DFT results

- Cd2SnPbPAs3 [#1]: WC energy of mixing ΔE_mix (reference states: Cd2Sn2PAs3 and Cd2Pb2PAs3, both in space group C2) 0.139 meV/atom